Crystal	Space group	Theory	Volume [Å³/atom]
Li₄CuH₅	R3̄m	r²SCAN	7.7
LaAg₇Al₅	Imm2	r²SCAN	18.0
Na₄BaO₃	Cc	r²SCAN	17.8
Nb5Fe4Si4	I4/m	r²SCAN	14.4
MnPd₁₄Te	Amm2	r²SCAN	15.3
La3Rh7Pt2	R-3m	r²SCAN	18.3
Sc₄PdZnGa₂	R3̄m	r²SCAN	18.4
C14H12CaN2O10	P-1	r2SCAN+rVV10	10.6